Simulation summary

BaIn3Ga [Cmcm, No. 63] was studied in r2SCAN meta-GGA, where its interband ε2 (0.5 eV) equals 52, its interband ε2 (0.75 eV) equals 27, its interband ε2 (1 eV) equals 25, its interband ε2 (1.25 eV) equals 28, its interband ε2 (1.5 eV) equals 29 and its interband ε2 (2 eV) equals 25.
LiNi6Si6 [P6/mmm, No. 191] was studied in r2SCAN meta-GGA, where its interband ε2 (0.5 eV) equals 69, its interband ε2 (0.75 eV) equals 42, its interband ε2 (1 eV) equals 28, its interband ε2 (1.25 eV) equals 20, its interband ε2 (1.5 eV) equals 21 and its interband ε2 (2 eV) equals 14.